Q: What does mBEEF give for NbVNi12In2 [I4/mmm] (remark: doubtful: it includes the strain energy of another functional's geometry)?
A: The excess enthalpy over a mechanical mixture of P4/mmm VNi6In and P4/mmm NbNi6In is 2.941 meV atom⁻¹.